According to r2SCAN meta-GGA, Sc$_4$PTe$_3$ in Cmmm has a number of electrons in occupied 5p states per Te atom of 4.7 and an occupied Te 5p band centre relative to E$_F$ of -4.13 eV. At the r2SCAN meta-GGA level, Y$_2$Zn$_3$Ga$_4$Al in P$\bar{4}$m2 shows a lightness in the CIE L*a*b* color space of 81, a CIELAB a* of -3, a color parameter b* of 2 and a chroma in the CIE L*a*b* colour space of 4. According to r2SCAN meta-GGA, Sc$_6$P$_3$SeS$_2$ in C2/m has an average atomic basin volume of scandium from Bader analysis of 10.7 Å3, an average atomic basin volume of phosphorus from Bader analysis of 26.8 Å3, an average atomic basin volume of selenium from Bader analysis of 28.1 Å3 and an average atomic basin volume of sulfur from Bader analysis of 26.0 Å3. According to r2SCAN meta-GGA, Fe$_3$Ni$_2$ in P4/mmm has a mean Bader charge on iron atoms of 0.22 e and a mean Bader charge on nickel atoms of -0.32 e. According to r2SCAN meta-GGA, Chevrel-phase BaMo$_6$Se$_8$ has an atomic volume of 23 Å^3/atom. At the r2SCAN meta-GGA level, Y$_3$Cu$_9$Zn$_2$ in Immm shows a Drude plasma frequency of 4.35 eV, a √⟨v_F²⟩ of 4.70 ×10⁵ m/s, a resistivity–mean free path product (ρλ) of 13.2 ×10⁻¹⁶ Ω m², a minimum unscreened plasma frequency of 3.79 eV, a maximum Drude plasma frequency of 5.25 eV and a ρλ along the most favorable axis of 9.24 ×10⁻¹⁶ Ω m². According to r2SCAN meta-GGA, Rh$_2$HfGa in P4/mmm has an optical reflectivity R at 450 nm of 51 %, an optical reflectivity R at 550 nm of 47 %, an optical reflectivity R at 633 nm of 49 % and an optical reflectivity R at 650 nm of 48 %. At the r2SCAN+rVV10 level, Sr$_4$La$_2$Bi$_3$O$_2$ in I4/mmm shows an unscreened Drude ħω_p of 2.03 eV, a smallest principal Drude plasma energy ħω_p of 0.19 eV, a lowest plasmon frequency of 0.85 eV, a width of the transparency window above the plasmon of 0.12 eV, a solar-weighted absorptance of an optically thick sample of 70 % and a T$_{vis}$ of a 10 nm film of 45 %. At the r2SCAN meta-GGA level, La$_{10}$In$_3$Te$_3$ in P$\bar{6}$2m shows a magnetic Curie temperature of 45 K, a T$_{ord}$ (mean field) of 101 K, a Weiss constant θ of 73 K and a bandwidth of spin-wave excitations of 241 meV. According to r2SCAN+rVV10, Ba$_2$ZnBiSb in P2$_1$/m has a number of electrons in occupied 6p states per Bi atom of 4.7, a mean energy of the filled bismuth 6p states measured from the valence band edge of -1.93 eV, a number of electrons in occupied 5s states per Sb atom of 1.8, a mean energy of the filled antimony 5s states measured from the valence band edge of -8.40 eV, a number of electrons in occupied 5p states per Sb atom of 4.8 and a mean energy of the filled antimony 5p states measured from the valence band edge of -1.34 eV. According to r2SCAN+U, BaLa$_3$Mn$_4$O$_{12}$ in Im$\bar{3}$m has a number of electrons in occupied 3d states per Mn atom of 4.9, an occupied Mn 3d band centre relative to E$_F$ of -4.56 eV, a number of electrons in occupied 2p states per O atom of 5.0 and an occupied O 2p band centre relative to E$_F$ of -4.01 eV. At the r2SCAN meta-GGA level, Ca$_2$CuGa$_3$Ge$_4$ in P$\bar{4}$m2 shows an average interband ε₂ between 800 and 2500 nm of 20. According to r2SCAN meta-GGA, HfFe$_4$B$_2$ in P4$_2$/mnm has a saturation magnetic polarisation J$_s$ of 1.29 T and a spin polarization at the Fermi level of 12 %. At the r2SCAN meta-GGA level, Sc$_6$As$_2$P$_3$S in C2/m shows a nearest-neighbour bond length d(Sc–P) of 2.63 Å, a nearest-neighbour bond length d(Sc–As) of 2.69 Å and a nearest-neighbour bond length d(Sc–S) of 2.69 Å. According to r2SCAN meta-GGA, BaPd$_2$Si in Pmmn has an ε″ (interband, 3 eV) of 6.6 and an ε″ (interband, 5 eV) of 5.5. According to r2SCAN meta-GGA, Li$_2$NpO$_4$ in Imma has an E_above_hull of 41 meV atom⁻¹, a cohesive energy per atom of 5.43 eV per atom, a ρ of 6.26 g/cm^3 and a formation enthalpy with spin-orbit coupling of -2.771 eV per atom. In the lab, Li2NpO4 (phase not stated) shows a formation enthalpy of -1828.2 kJ/mol (298.15 K). According to r2SCAN meta-GGA, Mg$_6$Pd$_2$Pt in P$\bar{3}$m1 has a resistivity–mean free path product along the worst axis of 12.3 ×10⁻¹⁶ Ω m². At the r2SCAN+rVV10 shifted to the HSE06 gap level, CsTl2AsCl6 in R-3 shows an energy at which direct absorption first reaches 1 per micrometre of 4.41 eV, a calculated onset–gap separation (E$_{onset}$ − E$_{gap}$) of 0.18 eV, an energy at which direct absorption first reaches 10 per micrometre of 4.44 eV, a coefficient of direct absorption for 589 nm light of 0.00 per μm and a η$_{max}$ of an ideal 0.5 μm thick solar cell (direct transitions only) of 0.0 %. According to r2SCAN meta-GGA, Ag$_2$PdF$_7$ in C2/c has a m$_h$* (5° from c) of 3.4 m_0, an effective hole mass parallel to b of 17 m_0 and an effective mass of holes at 5° to the bc-plane normal of 27 m_0. According to r2SCAN meta-GGA, Pt$_2$AsTe in P$\bar{6}$m2 has an optical reflectivity R at 450 nm of 67 %, an optical reflectivity R at 550 nm of 67 %, an optical reflectivity R at 633 nm of 67 % and an optical reflectivity R at 650 nm of 67 %. At the r2SCAN meta-GGA level, CuScOSe in P4/nmm shows an atomic volume of 15 Å^3/atom. At the r2SCAN meta-GGA level, ScZrRuZn in F$\bar{4}$3m shows an ε″ (interband, 3 eV) of 11 and an ε″ (interband, 5 eV) of 9.4. According to r2SCAN meta-GGA, ScPd$_5$Sn in P4/mmm has an ε″ (interband, 3 eV) of 16 and an ε″ (interband, 5 eV) of 7.7. At the r2SCAN meta-GGA level, Mg$_3$Rh$_4$Sb in R$\bar{3}$m shows a bulk elastic modulus of 147 GPa. According to r2SCAN+rVV10, the 121Sb Mössbauer effect in La$_3$SbS$_2$ in Immm has an isomer shift (IS) at the Sb site relative to InSb of 1.09 mm/s, a nuclear quadrupole coupling constant of antimony of -0.57 mm/s, a V$_{zz}$ at the Sb nucleus of 1.31 ×10²¹ V/m² and a quadrupole asymmetry parameter for antimony of 0.28. At the r2SCAN meta-GGA level, Cu$_2$IrS$_4$ in Imma shows an optical reflectivity R at 450 nm of 33 %, an optical reflectivity R at 550 nm of 30 %, an optical reflectivity R at 633 nm of 30 % and an optical reflectivity R at 650 nm of 32 %. According to r2SCAN meta-GGA, the 237Np Mössbauer effect in Fr$_2$NaNpCl$_6$ in Fm$\bar{3}$m has an isomer shift (IS) at the Np site relative to NpAl$_2$ of 29 mm/s. According to r2SCAN+rVV10, La$_4$Pt$_2$I$_3$ in P$\bar{3}$m1 has an optical reflectivity R at 450 nm of 21 %, an optical reflectivity R at 550 nm of 23 %, an optical reflectivity R at 633 nm of 28 % and an optical reflectivity R at 650 nm of 32 %. At the r2SCAN meta-GGA level, HfAg$_2$Zn$_3$ in P6/mmm shows a smallest zinc–zinc separation d$_{min}$ of 2.55 Å, a nearest-neighbour bond length d(Ag–Zn) of 2.65 Å and a nearest-neighbour bond length d(Hf–Ag) of 2.95 Å. At the r2SCAN meta-GGA level, CaPd$_4$Al$_8$ in I4/mmm shows a nearest-neighbour bond length d(Pd–Al) of 2.59 Å, a smallest aluminum–aluminum separation d$_{min}$ of 2.67 Å and a nearest-neighbour bond length d(Ca–Al) of 3.07 Å. At the r2SCAN meta-GGA level, Sc3Ni in Pnma shows a resistivity–mean free path product along the worst axis of 27.5 ×10⁻¹⁶ Ω m². According to r2SCAN meta-GGA, YScAl in Cmcm has an Y 4d contribution to N(E$_F$) in states per eV per Y atom of 0.88, a Sc 3d contribution to N(E$_F$) in states per eV per Sc atom of 0.97 and an Al 3p contribution to N(E$_F$) in states per eV per Al atom of 0.32.